Computed values

* a shorted capacitor of polar (Pca21) Hf0.5Zr0.5O2 (001) between Mo(110) electrodes, 8 cation planes thick, ordered alloy, bcc Mo strained to fit the film, abrupt single-domain model, polarization counted from cubic fluorite, with Ta in place of all the outermost cations and 1/2 O added for each outermost cation at its top interface, at the bottom electrode: LDA on r2SCAN+rVV10 geometries (remark: the same calculation in r2SCAN+rVV10 missed its lab check; includes any change in the interface's bonding) change in the electron barrier on polarization switching (pointing away from the electrode minus toward it) 0.16 eV
* a shorted capacitor of polar (Pca21) Hf0.5Zr0.5O2 (001) between W(110) electrodes, 8 cation planes thick, ordered alloy, bcc W strained to fit the film, abrupt single-domain model, polarization counted from cubic fluorite, with 1/2 O removed and 1/2 N added for each outermost cation at its top interface, at the bottom electrode: TASK on r2SCAN+rVV10 geometries (remark: the same calculation in r2SCAN+rVV10 missed its lab check; includes any change in the interface's bonding) change in the electron barrier on polarization switching (pointing away from the electrode minus toward it) -0.45 eV
* short-circuited SrRuO3/BaTiO3/SrRuO3 (001) capacitor with a tetragonal P4mm film and SrO-terminated electrodes, 17 cation planes thick, ending in TiO2, cubic perovskite SrRuO3 strained to fit the film, abrupt single-domain model, with Zr in place of all the outermost cations at its top interface, at the bottom electrode: TASK on r2SCAN+rVV10 geometries (remark: the same calculation in r2SCAN+rVV10 missed its lab check; a band edge is near the Fermi level in r2SCAN+rVV10, so carriers may spill into the film; includes any change in the interface's bonding) change in the electron barrier on polarization switching (pointing away from the electrode minus toward it) 1.05 eV